| Crystal | Space group | Case | Theory | Remark | Result |
|---|---|---|---|---|---|
| BHOC(CH3)(CHC(CH3)(O)) adsorbed on Ir(100) | - | - | optB88-vdW//rev-vdW-DF2 | the same calculation in rev-vdW-DF2 missed its lab check | E_f (vs. BH3(g), H2O(g), CH4(g), H2(g)) 1.31 eV |
| wurtzite ZnO | P63mc | Ag on Zn's site next to Sn on Zn's site, in its lowest form at each charge | DD-r²SCAN | not checked against measurements | lowest eigenvalue of the elastic dipole tensor in charge state +1, with the Fermi level at the VBM (positive for lattice expansion) 12.0 eV; intermediate principal component of the defect elastic dipole in charge state +1, Fermi energy at the valence-band maximum, positive for a defect that expands the host 19.8 eV; P_max(q = +1, E_F = E_VBM), largest eigenvalue of the elastic dipole tensor (positive = expansion) 20.7 eV |
| amorphous multicomponent oxide with In, Ga and Zn cations in a mole ratio of 1:2:1 | - | Ga atom (neighbours O at 1.86, 1.87 and 1.90 Å; H at 1.57 Å; nearest metal Zn at 2.99 Å; 1.57 Å from the defect) at an O vacancy holding two H (charge +2; as one H on metal and a hydroxyl; the missing O was bonded to 2 Ga and 1 Zn; nearest metals Ga at 1.6 Å, Zn at 2.7 Å, Ga at 2.8 Å, Ga at 2.8 Å and Ga at 3.1 Å) | r2SCAN | such values missed their lab check; a learned potential made the glass | ⁷¹Ga quadrupole coupling C_Q (eQV_zz/h) 27.8 MHz; quadrupole asymmetry parameter η 0.76 |
| CH3CH2NH2 on Co/Si-terminated CoSi2(110) | - | - | RPBE//rev-vdW-DF2 | the same calculation in rev-vdW-DF2 missed its lab check on binding energies | Gibbs adsorption energy within the harmonic approximation at 200 °C and 10 Pa 0.76 eV; Gibbs adsorption energy within the harmonic approximation at 300 °C and 10 Pa 1.01 eV; Gibbs adsorption energy within the harmonic approximation at 400 °C and 10 Pa 1.27 eV |
| GeS2 glass | - | one CH4 molecule, at one cell's bottleneck, centred 2.3 Å from the nearest atom of the undisturbed glass, closest contact H to S 2.63 Å | r²SCAN on r²SCAN+rVV10 geometries | not checked against measurements; a learned potential made the glass; the top is approximate, as no saddle converged | activation energy of permeability (peak of the lowest-barrier path across the glass, gas-phase reference) 0.78 eV; percolation barrier for diffusion through the glass, measured from the deepest site 0.90 eV |
| TaBr5 adsorbed on the Si-terminated TaSi2(10-12) surface pre-covered by 6.5 Br nm⁻² | - | 1.53 nm² cell | rev-vdW-DF2 | - | largest Ta-Br bond length inside the adsorbate 2.49 Å |
| Si vacancy near the Si4O5N2/Si(001) interface | - | 0.6 Å into the Si from interface 2, at a site bonded to 2 O + 2 Si | HISS | one site in one model; one charge is only metastable; includes a wider rearrangement of the stack; the carrier is trapped on other atoms nearby; its rebonding leaves an atom further out short of a bond; the same calculation in HSE06 missed its lab check | thermodynamic charge-state transition energy (+2/+1) from the top of the silicon valence band -0.01 eV |
| chlorinated m-HfO2(-111) with 2.3 terminal Cl per nm² plus 6.9 bridging Cl per nm² | - | O atom (bonded to H and C; donating an H bond to Cl) of intact adsorbed HCOOH, coverage 0.76 per nm² | HSE06 ΔSCF on r²SCAN+rVV10 geometries | not checked against measurements | BE(O 1s) − BE(O 1s of O bonded to H and C in gaseous HCOOH) -0.56 eV |
| AlP:Zn (F-43m, N_Zn = 3.8×10²⁰ cm⁻³, 1.56% of Al sites) | - | periodic array of neutral dopants, at the undoped r2SCAN lattice, no spin-orbit coupling | TASK on r²SCAN geometries | not checked against measurements | shift of the lowest VBM sublevel (doped − undoped) -0.232 eV; spectral weight carried by the lowest component of the split valence band maximum 18 %; ΔE on doping of the 2nd-lowest split VBM level 0.104 eV; SW of the 2nd-lowest VBM sublevel 81 % |
| p-OSG (SiCOH) with 2 CH3 per 3 Si (cell composition Si27C18O45H54) | - | reaction Si-O + H2S → Si-SH + H-O of one molecule with one Si-O bond, at one 1.63 Å bond picked as typical, with the attacked Si bonded to 3 O and 1 C, and the leaving O to 2 Si at an angle of 143° to the bond | PBE0-D3(BJ) on r²SCAN+rVV10 geometries | not checked against measurements; the glass is a bond-switching model | initial-state energy (molecule next to the bond) referenced to the free gas and the bare glass -0.38 eV |
| a Si vacancy near the interface of Al2O3 on Si(001) | - | 0.4 Å into the Si from interface 2, the lower (001) face of Si against Al2O3, at a site bonded to 2 O + 2 Si | HSE06 | one site in one model; this method missed its lab check | isotropic Si-29 hyperfine coupling constant of the atom with the largest spin density, charge state -1 -239.6 MHz |
| amorphous multicomponent oxide with In, Ga and Zn cations in a mole ratio of 3:1:1 | - | O atom (bonded to 3 In; 2.96 Å from the defect) at an O vacancy holding one H (charge +1; as H on metal; the missing O was bonded to 2 In and 2 Zn; nearest metals Zn at 1.7 Å, Zn at 1.8 Å, In at 2.5 Å, In at 2.7 Å and Zn at 3.6 Å) | LAK on r²SCAN geometries | such values missed their lab check; a learned potential made the glass | ¹⁷O C_Q 4.81 MHz |
| MgAl2O4 glass | - | reaction Mg-O + HF → Mg-F + H-O of one molecule with one Mg-O bond, at one 2.12 Å bond picked for a low product, with the attacked Mg bonded to 5 O, and the leaving O to 1 Al and 3 Mg at angles of 83°, 88° and 128° to the bond | PBE0-D3(BJ) on r²SCAN+rVV10 geometries | the same calculation in r2SCAN+rVV10 missed its lab check on reaction energies; a learned potential made the glass; other bonds change too; the search is unsure in glasses with a metal; the molecule falls apart with no barrier; the attacked bond doesn't fully break; includes a lasting rearrangement of the glass | overall reaction energy from the free gas molecule and guest-free glass to the product (negative if downhill) -1.73 eV |
| ZB indium(III) phosphide | - | iron substitutional on indium, charge -1, spin 2, about D2d symmetry, nucleus: Fe with 4 P at 2.43 Å, part of the defect and with the most spin | PBEsol on HSE06 geometries | transition-metal guests' couplings missed their lab check; a mean over unlike nuclei or directions; another electronic state than HSE06's; the orbital term is left out, and may be large | isotropic ⁵⁷Fe hyperfine coupling constant A_iso -7.38 MHz; ⁵⁷Fe dipolar hyperfine parameter A_dip (A∥ = A_iso + 2A_dip) -2.02 MHz |
| Si(100)-(2×1):F with one F per dimer atom | - | etch step (*Ge)(*Si)(*SiF)SiF + F2(g) → (*Si)(*SiF)SiF2 + *GeF (F2 breaking the Si-Ge back bond; Ge in place of one of the site's Si neighbours), 1.18 nm² cell | r²SCAN+rVV10 | not checked against measurements | E_rxn (product minus isolated reactants) -6.52 eV |
| α-cristobalite SiO2(101) surface with 4.9 single silanol groups per nm² | - | loss peak (mostly the O-H stretch of weakly hydrogen-bonded OH bonded to Si; the 3rd highest in wavenumber of 3 such) in the infrared difference spectrum (after less before, reacting groups only, field normal to the surface, 20 cm-1 line width) of the step O-MoOCl3* + NH3 → O-MoOCl2(NH2)* + HCl (earlier: MoOCl4 binds at O-H and loses Cl as HCl), 1.6 nm² cell | r²SCAN+rVV10 | such values missed their lab check in r2SCAN+rVV10; the product may have lower forms | wave number (harmonic) 3729 cm⁻¹ |
| solid Gd(thd)3(bipy) | - | molecular crystal, space group P-1, 2 formula units per primitive cell, hypothetical packing copied from the Dy analogue | r²SCAN+rVV10//rev-vdW-DF2 | the same calculation in rev-vdW-DF2 missed its lab check on differences between like compounds; melting and decomposition are ignored | log10 of the vapor pressure in Pa at 25 °C -14.2; log10 of the vapor pressure in Pa at 200 °C -0.5; log10 of the vapor pressure in Pa at 250 °C 1.7; log10 of the vapor pressure in Pa at 300 °C 3.5; T_sub(P_vap = 1 Torr) 534 K |
| hexagonal molybdenum phosphide (MoP) | P-6m2 | WC-type structure, in shear on (0001) along [1-100], other stresses relaxed | r2SCAN | - | G (small strain) 175 GPa |
| hexagonal ruthenium metal (Ru) | P6_3/mmc | randomly distributed substitutional Zn on Ru sites, 12.0 per 100 lattice sites, atoms at rest, averaged over directions | PBEsol + Kubo-Greenwood | - | ρ_0 64.9 micro-ohm cm; ρ_res/c (c = defect concentration) 5.4 μΩ cm per % of sites |
| gas-phase abstraction pathway from Ta(CH3O)5 + NH2 to Ta(CH3O)4(HCHO) + NH3 | - | - | PW6B95-D3(BJ)//ωB97X-D3(BJ) | the same calculation in ωB97M-V missed its lab check on activation energies | ΔH‡ (298 K, doublet path, vs. separated reactants) -36.2 kJ/mol |
| NH-terminated TiN(111) with NH at every N site of the next layer | - | reaction N-H* + Ti(OiPr)4 → N-Ti(OiPr)3* + iPrOH (first ligand exchange), 0.93 nm² cell | r²SCAN+rVV10 | crowded by its periodic images | zero-point vibrational energy (ZPVE) correction to the barrier height, measured from the adsorbed state -0.13 eV; ZPE correction to the apparent activation barrier, measured from the separated reactants -0.10 eV |
| Si-Si cleavage by HF2⁻(aq) in SiGe modeled as the Si(OH)3-Si(SiH3)2GeH3 cluster | - | 3 further explicit waters, etchant at 1 mol/L, associative path | ωB97M-V/SMD//B3LYP-D4 | this method missed its lab check | free energy of activation ΔG_act (25 °C, max. rise from reactants or any prior minimum) 34.2 kJ/mol; log₁₀(k_TST/s⁻¹) per bond (25 °C, [etchant] = 1 M) 6.8; base-10 logarithm of the second-order rate constant per bond in L/(mol·s) from the Eyring equation at 25 °C and infinite dilution 6.8 |
| cubic molybdenum (Mo) | Im-3m | (100) cleavage with Bi replacing Mo atoms at the fracture plane, 2.52 Bi per nm² or 1 per 4 primitive cells of the plane, neutral cell, cut between atomic planes 1.58 Å apart, with Bi in the crystal before cleaving | r2SCAN | r2SCAN probably overstates the clean faces' magnetism | Bader charge on Bi -0.37 e; shortest bismuth-molybdenum distance 2.823 Å; out-of-plane expansion at the sheet 0.12 Å |
| F at a subsurface interstitial site of the Si/Ti-terminated TiSi(210) surface | - | axes b < c < a, the most weakly bound atom of an adsorbed layer of 10.3 F atoms/nm² (10 per cell), with the others left on the surface, most stable site 2.15 to 4.3 Å deep | RPBE on rescaled rev-vdW-DF2 geometries | the same calculation in rev-vdW-DF2 missed its lab check on pure metals; reference state: metastable, as a structure with a displaced host atom lies lower | energy difference ΔE with respect to F at the surface adsorption site 2.47 eV |